With HSE06 on r2SCAN geometries, we obtain for a Zn atom (with a share of the trapped electrons; neighbours O at 1.89 and 2.11 Å; nearest metal Zn at 2.40 Å; 4.18 Å from the defect) at interstitial H (charge -1; as a hydroxyl; nearest metals Zn at 2.3 Å, Zn at 2.3 Å, Ga at 2.4 Å, Zn at 2.4 Å and Zn at 2.6 Å) in amorphous Ga-Zn oxide (Ga:Zn = 1:5) (remark: such values missed their lab check; a learned potential made the glass; it may ionize in a larger cell; metals trap two of the electrons, and in HSE06 such forms are almost never as stable as charge +1; the sign means little, as η is near 1) a quadrupole coupling C_Q of ⁶⁷Zn of -44.4 MHz and a field-gradient asymmetry η of 0.88.
With r²SCAN, we obtain for an O atom (bonded to 3 Ga; 2.75 Å from the defect) at an O vacancy (charge +2; the missing O was bonded to 3 Ga; nearest metals Ga at 1.7 Å, Ga at 2.4 Å, Ga at 2.7 Å, Ga at 2.9 Å and Ga at 3.2 Å) in amorphous gallium-zinc oxide (5:1 Ga:Zn) (remark: not checked against measurements; a learned potential made the glass; without the cell's charged background, about 0.2 eV higher per unit of positive charge; with the core hole its sign may differ) an initial-state O 1s binding-energy shift (relative to its element's mean in the defect-free film) of 0.14 eV and an initial-state O 1s binding-energy shift (relative to the same atom without the defect) of 0.32 eV.